O vacancy with 2 N in place of 2 O beside it near the interface of Al2O3 on GaN(0001), interface 1, GaN (0001) (Ga face)/amorphous Al2O3, d = 0.8 Å into the Al2O3 | HISS (remark: one site in one model; a lower structure may be missing; the defect moves or rebonds away from this site; includes a wider rearrangement of the stack; not checked against measurements) | passivation reaction energy (negative if exothermic) exchanging atoms with N2 molecules and O2 molecules at a Fermi level at mid-gap of GaN: 6.87 eV
vacant O site with 2 N occupying 2 adjacent O sites, near the amorphous SiO2/amorphous InGaZnO4 interface, a-InGaZnO4 side of interface 1, d = 2.2 Å | HISS (remark: one site in one model; a lower structure may be missing; not checked against measurements) | defect passivation energy versus isolated N2 and O2 molecules, negative if exothermic, EF at mid-gap of amorphous InGaZnO4: 9.44 eV